{"compound": "monoclinic gallium oxide (100) on top of cubic copper(I) iodide (100)", "method": "r²SCAN+rVV10", "ideal work of separation (W_sep) [J m-2]": 0.37, "minimum interfacial distance [Å]": 2.07, "dipole potential step across the interface [eV]": -0.91}
{"compound": "cubic MgSe2(110) on top of trigonal platinum disulfide (0001)", "method": "r²SCAN+rVV10", "ideal work of separation (W_sep) [J m-2]": 0.30, "minimum interfacial distance [Å]": 2.58, "dipole potential step across the interface [eV]": -0.06}
{"compound": "Pt(001) on RuO2(101) (rutile structure)", "method": "r²SCAN+rVV10", "separation work [J m-2]": 2.37, "Wad (capped at 2γ_metal) [J m-2]": 2.37, "contact angle [degrees]": 93, "vertical distance across the interface [Å]": 1.68}
{"compound": "I-42d CuInSe2(101) on I4/mmm Ba2ZrS4(110)", "method": "r²SCAN+rVV10", "ideal work of separation (W_sep) [J m-2]": 0.66, "minimum interfacial distance [Å]": 2.48, "dipole potential step across the interface [eV]": 0.46}
{"compound": "Pm-3m TmMg(100) on R-3m AgInO2(01-12)", "method": "r²SCAN+rVV10", "remark": "this method failed a lab check: work of separation", "ideal work of separation (W_sep) [J m-2]": 5.60}
{"compound": "cubic yttrium nitride (100) on top of hexagonal molybdenum diselenide (0001)", "method": "r²SCAN+rVV10", "ideal work of separation (W_sep) [J m-2]": 0.56, "minimum interfacial distance [Å]": 3.18, "dipole potential step across the interface [eV]": -1.01}
{"compound": "hexagonal gallium nitride (10-10) on top of tetragonal Zr3GeO8(001)", "method": "r²SCAN+rVV10", "ideal work of separation (W_sep) [J m-2]": 1.44, "minimum interfacial distance [Å]": 1.92, "dipole potential step across the interface [eV]": -0.22}
{"compound": "Pm-3m LaMg(111) on P63/mmc MgMoN2(0001)", "method": "r²SCAN+rVV10", "remark": "this method failed a lab check: work of separation", "ideal work of separation (W_sep) [J m-2]": 2.95}